Compound & Symmetry & System & Method & Remark & Result \\
\hline
BaScCuTe3 & Cmcm & neutral H interstitial (H_i), 36-atom simulation cell, with respect to the elemental phases & r2SCAN+D3(BJ) & - & defect formation energy 1.49 eV \\
Sr2Pt2In & C2/c & (100) surface, d_slab = 14.9 Å & r2SCAN & - & density of states N(E) averaged over approximately EF ± 0.2 eV 0.471 states/eV per atom \\
Mg2Ag3In & P-3m1 & (11-20) surface, d_slab = 7.0 Å & LDA & doubtful & density of states N(E) averaged over approximately EF ± 0.2 eV 0.416 states/eV per atom \\
Ta5Fe & P4/mmm & (101) surface, d_slab = 9.1 Å & PBEsol & - & surface energy per unit area 2.86 J m⁻² \\